At the r2SCAN on HSE06 geometries level, a Fe-on-Al substitution in α-aluminium oxide (defect charge +2, electron spin 3/2, point symmetry ~C3) shows a total spin population on the Al atoms of 0.03 electrons, a total spin population on the Fe atoms of 2.50 electrons and a total spin population on the O atoms of 0.47 electrons.
According to PBEsol on HSE06 geometries, As on Al's site in wurtzite AlN [P63mc] (charge -3, spin 1/2, about C1 symmetry) (remark: this charge is never the stable one) has a total spin population on the Al atoms of 0.19 electrons, a total spin population on the As atoms of 0.41 electrons and a total spin population on the N atoms of 0.40 electrons.
At the HSE06 hybrid DFT level, Al on Si's site next to interstitial O in diamond cubic Si [Fd-3m] (charge 0, spin 1/2, about Cs symmetry) (remark: this charge is never the stable one; probably depends on the cell's size; sensitive to the k-mesh) shows a total spin population on the Al atoms of 0.13 electrons, a total spin population on the O atoms of 0.03 electrons and a total spin population on the Si atoms of 0.84 electrons.
According to HSE06 hybrid DFT, an Al-on-Ti substitution in tetragonal strontium titanium oxide [I4/mcm, #140] (defect charge 0, electron spin 1/2, point symmetry ~C1) (remark: this charge is never the stable one; some of the distortion may be the host's own) has a total spin population on the Al atoms of -0.01 electrons, a total spin population on the O atoms of 1.06 electrons, a total spin population on the Sr atoms of -0.01 electrons and a total spin population on the Ti atoms of -0.04 electrons.
At the HSE06 hybrid DFT level, a defect pair of a missing In atom and an Al-on-Zn substitution in indium gallium zinc oxide [P2/m, #10] (ordered Ga and Zn rows, Q = -1, electron spin 1/2, site: In, coordination: 6 × O (d_avg = 2.19 Å), pseudo-Cs symmetry) shows a total spin population on the Al atoms of 0.00 electrons, a total spin population on the Ga atoms of 0.00 electrons, a total spin population on the In atoms of -0.01 electrons, a total spin population on the O atoms of 1.01 electrons and a total spin population on the Zn atoms of 0.01 electrons.
At the r2SCAN on HSE06 geometries level, Al on Ga's site next to a vacancy of Ga in wurtzite GaN [P63mc] (charge -1, spin 1, about C1 symmetry) shows a total spin population on the Al atoms of 0.00 electrons, a total spin population on the Ga atoms of -0.04 electrons and a total spin population on the N atoms of 2.04 electrons.
According to DD-PBE0 on HSE06 geometries, a defect pair of an Al-on-Si substitution and an Al-on-Si substitution in alpha-quartz silicon dioxide (defect charge -1, electron spin 1/2, point symmetry ~C1) has a total spin population on the Al atoms of -0.01 electrons, a total spin population on the O atoms of 1.01 electrons and a total spin population on the Si atoms of 0.00 electrons.
According to HSE06 hybrid DFT, an Al-on-Ti substitution in rutile titania [P42/mnm, #136] (defect charge 0, electron spin 1/2, point symmetry ~C1) has a total spin population on the Al atoms of -0.01 electrons, a total spin population on the O atoms of 1.05 electrons and a total spin population on the Ti atoms of -0.05 electrons.
According to PBEsol on HSE06 geometries, an Al-on-Sn substitution in rutile stannic oxide (defect charge 0, electron spin 1/2, point symmetry close to C_2v) has a total spin population on the Al atoms of -0.01 electrons, a total spin population on the O atoms of 1.03 electrons and a total spin population on the Sn atoms of -0.03 electrons.
At the DD-PBE0 on HSE06 geometries level, a defect pair of an interstitial H atom and an Al-on-Si substitution in sinoite (disilicon dinitride oxide) (defect charge -1, electron spin 1/2, point symmetry ~C1) (remark: this charge is never the stable one) shows a total spin population on the Al atoms of 0.00 electrons, a total spin population on the H atoms of 0.85 electrons, a total spin population on the N atoms of 0.10 electrons, a total spin population on the O atoms of 0.05 electrons and a total spin population on the Si atoms of 0.00 electrons.